crystal	space group	functional	result
ScRh₂Sb	Fm3̄m, cubic	r2SCAN	density of states at the Fermi energy including spin-orbit interaction 0.92 per eV per atom
BaSb3	C2/m	r2SCAN+rVV10	density of states at the Fermi energy including spin-orbit interaction 0.12 per eV per atom
V12PdSn3	Pmmm	r2SCAN	density of states at the Fermi energy including spin-orbit interaction 0.99 per eV per atom
K₂U₂TiTe₆	C2/m, monoclinic	r2SCAN+rVV10	density of states at the Fermi energy including spin-orbit interaction 0.39 per eV per atom
Pd₂ZrSb	P6₃/mmc, hexagonal	r2SCAN	density of states at the Fermi energy including spin-orbit interaction 0.59 per eV per atom
Nb₄RuIr₃	Pmmm, orthorhombic	r2SCAN	density of states at the Fermi energy including spin-orbit interaction 0.85 per eV per atom; cohesive energy including spin-orbit coupling 6.81 eV/atom
Ta₈Mo	I4/mmm, tetragonal	r2SCAN	density of states at the Fermi energy including spin-orbit interaction 1.14 per eV per atom
AgTe₂Se	I4mm, tetragonal	r2SCAN+rVV10	density of states at the Fermi energy including spin-orbit interaction 0.28 per eV per atom
La₂Cu₃AuGa₄	P4̄m2, tetragonal	r2SCAN	density of states at the Fermi energy including spin-orbit interaction 0.59 per eV per atom
La₅AuIn₂	Pbam, orthorhombic	r2SCAN	density of states at the Fermi energy including spin-orbit interaction 1.05 per eV per atom
MgAuAl	P-62m	r2SCAN	density of states at the Fermi energy including spin-orbit interaction 0.37 per eV per atom
NaAm₅Se₈	I4̄, tetragonal	r2SCAN+rVV10	density of states at the Fermi energy including spin-orbit interaction 1.00 per eV per atom
YScAu4Ga2	R-3m	r2SCAN	density of states at the Fermi energy including spin-orbit interaction 0.44 per eV per atom
Y₃Pd₈Au	R3m, rhombohedral	r2SCAN	density of states at the Fermi energy including spin-orbit interaction 0.49 per eV per atom
VW₄Ir₅	P4/mmm, tetragonal	r2SCAN	density of states at the Fermi energy including spin-orbit interaction 0.51 per eV per atom; cohesive energy including spin-orbit coupling 7.04 eV/atom
Mg₂Rh₃Sn	P3̄m1, trigonal	r2SCAN	density of states at the Fermi energy including spin-orbit interaction 0.23 per eV per atom
CsCoPu₂S₄	Cmcm, orthorhombic	r2SCAN	density of states at the Fermi energy including spin-orbit interaction 0.29 per eV per atom
MnIrGe2	C2/m	r2SCAN	density of states at the Fermi energy including spin-orbit interaction 0.39 per eV per atom
Hf₂Cu₂Al₃	Cmcm, orthorhombic	r2SCAN	density of states at the Fermi energy including spin-orbit interaction 0.43 per eV per atom; cohesive energy including spin-orbit coupling 4.72 eV/atom
La8PdPt5	I-4	r2SCAN	density of states at the Fermi energy including spin-orbit interaction 1.05 per eV per atom
W₂MoAl₄Ge₂	C2, monoclinic	r2SCAN	density of states at the Fermi energy including spin-orbit interaction 0.30 per eV per atom
Ti₅CoSb₂	I4/mcm, tetragonal	r2SCAN	density of states at the Fermi energy including spin-orbit interaction 0.94 per eV per atom
Hf₂GaN	R3m, rhombohedral	r2SCAN	density of states at the Fermi energy including spin-orbit interaction 0.31 per eV per atom
CuNiPtS₄	Imma, orthorhombic	r2SCAN	density of states at the Fermi energy including spin-orbit interaction 0.24 per eV per atom; cohesive energy including spin-orbit coupling 4.08 eV/atom